revPBE gives a Mo substitutional in wolfram (Im-3m) (on 1 of 32 sublattice sites) (remark: doubtful: it includes the strain energy of another functional's geometry) a substitution energy of 0.01 eV.
r2SCAN+rVV10 predicts that Fe substituting for Ga in In2GaAlN4 (P21) (1 in 4) (remark: doubtful: it includes the strain energy of another functional's geometry) has a substitution energy of 1.49 eV.
PET-MAD-S 1.6 (machine-learned potential) predicts that B incorporated on the C sublattice (next to 2 Hf and 4 Ta) in HfTa<sub>3</sub>C<sub>4</sub> (Pm-3m) (on 1 of 16 sublattice sites) has a substitution energy of 0.32 eV.
r2SCAN+rVV10 predicts that Hg incorporated on the In sublattice in indium monobromide (Cmcm) (on 1 of 12 sublattice sites) (remark: doubtful: it includes the strain energy of another functional's geometry) has a substitution energy of 0.69 eV.
revPBE+D3(BJ) gives Sn incorporated on the Ga sublattice (next to 1 Ga and 3 Se) in ordered In<sub>0.25</sub>Ga<sub>0.75</sub>Te<sub>0.5</sub>Se<sub>0.5</sub> (P3m1) (on 1 of 12 sublattice sites) (remark: doubtful: it includes the strain energy of another functional's geometry) a substitution energy of 0.89 eV.
GGA-PBE predicts that I incorporated on the S sublattice in ordered Cd<sub>0.5</sub>Zn<sub>0.5</sub>S<sub>0.5</sub>Se<sub>0.5</sub> (P3m1) (biaxially strained by -1% in the ordered crystal's own (0001) plane, 1 out of 9) has a substitution energy of 1.64 eV.
rev-vdW-DF2 gives Bi substituting for S (site 7 of 7) in W4S7Se (P3m1) (1 in 21) a substitution energy of 3.01 eV.
PBE+rVV10L predicts that Ge incorporated on the As sublattice in SrCuNiAs<sub>2</sub> (I-4m2) (on 1 of 10 sublattice sites) (remark: doubtful: it includes the strain energy of another functional's geometry) has a substitution energy of 0.23 eV.